{"formula": "Au3Sb2", "sg": "Ibam", "xc": "r²SCAN", "states at the Fermi level per eV per atom of its element (Au 5d)": 0.13, "states at the Fermi level per eV per atom of its element (Sb 5s)": 0.038, "states at the Fermi level per eV per atom of its element (Sb 5p)": 0.65}
{"formula": "Mo2CrS4", "sg": "C2/c", "xc": "r²SCAN", "elastic constant (C46) [GPa]": 16.1}
{"formula": "TiU2S5", "sg": "Pnma", "xc": "r²SCAN", "electrons per atom (filled shells, U 6d)": 2.1, "electrons per atom (filled shells, U 5f)": 3.1, "band centre from the Fermi level (filled shells, U 5f) [eV]": -0.67, "electrons per atom (filled shells, Ti 3d)": 2.6, "band centre from the Fermi level (filled shells, Ti 3d) [eV]": -3.33, "electrons per atom (filled shells, S 3p)": 4.5}
{"formula": "LaPdSb2", "sg": "P4/nmm", "xc": "r2SCAN+rVV10", "quadrupole coupling size (Pd) [MHz]": 47.3, "highest NQR line (Pd) [MHz]": 14.2}
{"formula": "Co2NiRh5", "sg": "I4/mmm", "xc": "r²SCAN", "field gradient Vzz (Co) [×10²¹ V/m²]": 2.86, "field gradient's asymmetry (Co)": 0.87, "quadrupole coupling size (Co) [MHz]": 29.1, "highest NQR line (Co) [MHz]": 5.73, "field gradient Vzz (Ni) [×10²¹ V/m²]": 0.90, "field gradient's asymmetry (Ni)": 0.00}
{"formula": "FeBiEu2O7", "sg": "Imma", "xc": "r2SCAN+U", "volume [Å³ per atom]": 13.2}
{"formula": "ZnNa2Ge2S6", "sg": "Cc", "xc": "r²SCAN", "nearest neighbours (Ge–S) [Å]": 2.17, "nearest neighbours (Zn–S) [Å]": 2.34, "nearest neighbours (Na–S) [Å]": 2.79}
{"formula": "Sn2Sr", "sg": "R-3m", "xc": "r²SCAN", "formation energy [eV per atom]": -0.60}
{"formula": "NpAg3S4", "sg": "P2/c", "xc": "r²SCAN", "electrons per atom (filled shells, Ag 4d)": 9.8, "band centre from the Fermi level (filled shells, Ag 4d) [eV]": -3.59, "electrons per atom (filled shells, Np 6d)": 2.3, "electrons per atom (filled shells, Np 5f)": 4.0, "band centre from the Fermi level (filled shells, Np 5f) [eV]": -1.05, "electrons per atom (filled shells, S 3p)": 4.7}
{"formula": "Ni5V4", "sg": "I4/mmm", "xc": "r²SCAN", "interband ε2 (3 eV)": 23, "interband ε2 (5 eV)": 8.4}
{"formula": "botallackite (Cu2O3H3Cl)", "xc": "r2SCAN+U+rVV10", "field gradient Vzz (Cl) [×10²¹ V/m²]": 3.21, "field gradient's asymmetry (Cl)": 0.53, "quadrupole coupling size (Cl) [MHz]": 6.34, "highest NQR line (Cl) [MHz]": 3.31}
{"formula": "InLa2O2", "sg": "I4/mmm", "xc": "r2SCAN shifted to the HSE06 gap", "refractive index at long wavelengths": 6.22, "electronic permittivity": 38.7, "refractive index at 589 nm": 2.33, "birefringence at long wavelengths": 4.145, "birefringence at 589 nm": 1.284, "onset of direct absorption at 1 per μm [eV]": 0.27}
{"formula": "NpTlCl5", "sg": "C2/c", "xc": "r2SCAN+U", "volume [Å³ per atom]": 34.5}
{"formula": "Al3Ga2Sr", "sg": "C2/m", "xc": "r²SCAN", "nearest neighbours (Ga–Ga) [Å]": 2.51, "nearest neighbours (Ga–Al) [Å]": 2.58, "nearest neighbours (Sr–Ga) [Å]": 3.24}
{"formula": "Sn11Ca7Li5", "sg": "Cmcm", "xc": "r²SCAN", "reflectance (450 nm) [%]": 46, "reflectance (550 nm) [%]": 47, "reflectance (633 nm) [%]": 44, "reflectance (650 nm) [%]": 44}
{"formula": "Ga3MnMg2", "sg": "Cmcm", "xc": "r²SCAN", "largest spin moment within a sphere [μB]": 3.18}